DFT results

DFT-r2SCAN run on H solute at the Σ5(310)[001] STGB in fcc Cu, 1 solute atom per 0.81 nm² (remark: not checked against measurements) finished: free-surface segregation energy, ΔE_seg^FS, relative to interstitial solute in bulk Cu, for the lowest-energy site on either fracture surface (negative = segregation favored) = -0.73 eV